paired La_Zr and V_O at the 180° DW on (010) in o-ZrO$_2$ (Pca2_1), opposite sign of tetragonal distortion in the two domains, no polar-layer offset, local Pbca structure, defect of charge +1 at fractional coordinates (0, 0, 0) and (0.25, -0.25, 0.25) of the paraelectric parent, 3-coordinated oxygen site, wall area 54 Å² per defect by r2SCAN on r2SCAN+rVV10 geometries (remark: not checked against measurements; the defect's form is only metastable; uncorrected for its images' field, which can attract the wall) → domain-wall binding energy of the defect (positive = bound) 0.070 eV, absolute energy difference between the two domains 0.002 eV
wurtzite CoO(0001) with 5.7 bridging OH per nm² (a model of cobalt's native oxide), reaction BuSH → SBu* + H* (by S-H scission; BuSH = butanethiol), 1.40 nm² cell, gas at 10 Pa by transition-state theory on optB88-vdW//r2SCAN+rVV10 (remark: r2SCAN+rVV10 missed its lab check on sticking probabilities; a lower path may exist; an unconfirmed saddle; includes a rearrangement of the surface; the product can fall back, so it assumes a further step that takes 1 s; this method nearly closes the oxide's gap; with estimated vibrations) → log10 of the net rate per site in s⁻¹ at 150 °C, ignoring competing reactions 3.5, log10 of the net rate per site in s⁻¹ at 250 °C, ignoring competing reactions 1.0, log10 of the net rate per site in s⁻¹ at 350 °C, ignoring competing reactions -1.4, log10 of the net rate per site in s⁻¹ at 450 °C, ignoring competing reactions -3.1
Al$_2$Pd [Fm$\bar{3}$m], r²SCAN geometry by HSE06 + Boltzmann transport with a constant mean free path (remark: the same calculation in r2SCAN missed its lab check) → apparent carrier density 1/(e·abs(⟨R$_H$⟩)) at 295 K 11.8 ×10²² cm⁻³, μ$_{Hall}$/ℓ (T = 295 K, MFP ℓ in nm) 0.676 cm2/V·s
O vacancy with added H near the interface of orthorhombic Hf0.5Zr0.5O2(100) on amorphous SiO2, 0.7 Å deep in the o-phase Hf$_{0.5}$Zr$_{0.5}$O$_2$, relative to interface 1 by HSE06 (remark: one site in one model; the passivant doesn't stay bonded at the defect; its depth differs with its charge) → net spin magnetic moment in charge state +3 0.00 μB, d$_{min}$ of the H atom (bond to O, q = +3) 0.976 angstrom, partial charge of the hydrogen atom from intrinsic atomic orbitals, charge state +3 0.39 e